- Y3TaO7 (Cmcm): GGA-PBE unit-cell parameter a 7.454 Å, lattice parameter b 10.55 Å, unit-cell parameter c 7.511 Å, D_calc 6.295 g/cc, ⟨dNN⟩ 2.104 Å, average distance from Ta to its 6 nearest neighbors 1.993 Å
- wurtzite AlN (P63mc), Ga substituting for Al, 1 in 36: r²SCAN unit-cell parameter a 3.109 Å, unit-cell parameter c 4.985 Å, mean dopant-site bond length (CN = 4) 1.942 Å, relative variation of the volume per atom 0.260 %
- ordered Ta0.75Nb0.25S2 (C2/m), P_S defect (site 3 of 4), 6.25% P substitution: r2SCAN+rVV10 DOS near EF (about ±0.4 eV) 0.421 states/eV per atom
- CaBe2Ge2 (P4/nmm), (100) surface, 6.0 Å film: r2SCAN+D3(BJ) work function φ 4.2 eV